DFT results

DFT (r2SCAN) gives Ca1 K2 S4 Sn1 in P2/m a volume per atom of 25.2 Å³/atom.
vdW-DF2 predicts that La2PdCuZn4 in Amm2 has a volume per atom of 22.1 Å³/atom.
hybrid DFT (HSE06) gives PtPdAgIn in Pmmm a volume per atom of 16.7 Å³/atom.
PET-OMat-S+D3(BJ) (machine-learned potential) predicts that Ga5 In1 P6 in P3m1 has a lowest ω$_{opt}$(Γ) (< 0 if imaginary) of 40.57 cm^-1, a directionally averaged lattice thermal conductivity κ$_L$ at 300 K of 40.49 W m⁻¹ K⁻¹, a lattice thermal conductivity perpendicular to the c axis at 300 K of 47.51 W m⁻¹ K⁻¹, a lattice thermal conductivity κ$_L$ along c at 300 K of 26.46 W m⁻¹ K⁻¹ and a direction-averaged lattice contribution to the thermal conductivity at 300 K with every element isotopically pure of 42.99 W m⁻¹ K⁻¹.